Calculated properties

r2SCAN gives orthorhombic Ni-Ir compound Ni13Ir3 in Amm2, #38 a net moment of 0.76 μB per atom.